| compound | system | theory | remark | stable charge across the gap of amorphous InGa3Zn2O8 [e] |
|---|---|---|---|---|
| interstitial H atom in the vicinity of the a-HfO2/a-InGa3Zn2O8 interface | 0.9 Å into the amorphous InGa3Zn2O8 from interface 1, bonded to 1 O at charge +1, bonded to 1 O at charge -1 | r²SCAN | one site in one model; shallow levels aren't counted | 1 |
| interstitial H atom in the vicinity of the a-Al2O3/a-InGa3Zn2O8 interface | 0.6 Å into the amorphous InGa3Zn2O8 from interface 1, bonded to 1 O at charge +1, bonded to 1 Ga + 1 Zn at charge -1 | r²SCAN | one site in one model; shallow levels aren't counted | 1 |